Crystal; Space group; Method; S-wave velocity of the polycrystalline material [km s⁻¹]; θ_D from the mean sound velocity [K]
SnCsICl2; P4/mmm; optB88-vdW; 1.555; 151.3
Zn5MgO6; P31m; MACE-MPA-0 (machine-learned potential); 2.848; 412.7